Computed values

Crystal  Space group  Case  Method  Remark  Result
MnPt3Se8  No. 12  -  rSCAN  doubtful: it includes the strain energy of another functional's geometry  formation energy -0.48 eV/atom
Ca2Pt4AgSb3  P-4m2  -  DFT-PBEsol  -  volume 21.5 Å³/atom
Cu2Ni2TeO6  No. 12  -  DFT-HSE06  -  formation energy -0.95 eV/atom
thallium pentasulfide (Tl2S5)  No. 12  -  OFR2  -  electron effective mass 0.30 m_e
LiTaO3  R-3c  +4.5% shear strain between [0001] and [1-100]  DFT-r2SCAN  -  energy relative to the unstrained cell 8.195 meV/atom; shear stress 5.473 GPa
pseudobrookite-type aluminum titanate  -  under biaxial strain of +2.4% in the (001) plane, other dimensions fixed  rigid-ion Morse (force field)  doubtful: it relaxed to a cell whose proportions differ from the given one's by over 8%  energy relative to the unstrained cell 18.20 meV/atom; mean in-plane stress, positive in tension 11.23 GPa
In2AlP2As  No. 8  at the lattice parameters of In2GaP2As  DFT-HSE06  -  calculated band gap 1.71 eV
ordered Hg0.125Zn0.875S0.875Se0.125  No. 156  -  DFT-PBEsol  -  onset of strong absorption (10 per μm) 2.934 eV; reflectance at 589 nm 24.29 %; refractive index at 589 nm 2.918; extinction coefficient at 589 nm 0.252; refractive index at 193 nm 2.209; extinction coefficient at 193 nm 2.186
Ca2N2S  No. 15  -  DFT-r2SCAN  -  volume 17.5 Å³/atom
ordered Na0.5Li0.5VS2  No. 164  -  DFT-PBEsol  -  formation energy -1.20 eV/atom
La2YMn4Sn4  No. 71  4 GPa  HISS  not the ground state  volume 23.7 Å³/atom
ordered Mg0.5Cd0.5S  No. 8  -  PET-OMat-S (machine-learned potential)  -  volume 24.6 Å³/atom